{"compound": "Gd2MnFe2", "space_group": "Immm", "system": "pressure: 7.5 GPa", "method": "PET-OMat-S (machine-learned potential)", "volume [Å³/atom]": 16.9}
{"compound": "Zn2SSe", "space_group": "P-4m2", "method": "DFT (r2SCAN)", "volume [Å³/atom]": 21.1}